According to MACE-MPA-0 (machine-learned potential), CoMoZrSi2 in I-4m2, no. 119 (remark: without LO-TO splitting) has a highest optical phonon frequency at Γ of 474 1/cm.